First-principles data

P-doped silica glass (PSG, atomic P/Si = 1/8, Si32P4O74 supercell), reaction P-O + NH3 → P-NH2 + H-O of one molecule with one P-O bond, attack on the P of an PO4 unit at one 1.59 Å bond chosen for a low saddle point, leaving O shared by 2 P with a bridging angle of 132° / r2SCAN+rVV10 (remark: not checked against measurements; the glass is a bond-switching model) / energy of the molecule beside the bond before it reacts (relative to the free gas and the empty glass) -0.39 eV
Al2O3 (amorphous), reaction Al-O + H2S → Al-SH + H-O of one molecule with one Al-O bond, one representative bond, d(Al–O) = 1.82 Å, forming ∠Al–O–Al = 118° and 132°, attacked Al bound to 5 O, leaving O to 3 Al / r2SCAN+rVV10 (remark: not checked against measurements; a learned potential made the glass; other bonds change too; the search is unsure in glasses with a metal; includes a lasting rearrangement of the glass) / energy of the molecule beside the bond before it reacts (relative to the free gas and the empty glass) 4.24 eV